DFT results

We ran r2SCAN+rVV10 on MoO₂Cl₂ on fluorinated bixbyite Y₂O₃(111) (3.1 bridging F/nm²) (adsorbed without dissociation, 0.52/nm²) (remark: at best metastable, as a reacted form is lower in r2SCAN+rVV10) and found that its net QTAIM charge of the adsorbate is -0.40 e and its adsorption-induced vacuum level shift is 0.69 eV.
When COOH adsorbed on the Ru(0001) surface at an ethylbenzene precoverage of 1.3 nm⁻² (1.59 nm² cell, PhEt: ethylbenzene) is calculated with rev-vdW-DF2, the net atoms-in-molecules (AIM) charge of the adsorbate is -0.49 e, the ΔΦ_ads is 0.12 eV and the highest harmonic wavenumber of the adsorbate is 3520 cm^-1.